Calculated properties

SiCl adsorbate on Mo(110); rev-vdW-DF2 (remark: this method missed its lab check; some starts fell apart, so it may be short-lived); reaction energy to form it from the gases SiH4, HCl and H2: -2.44 eV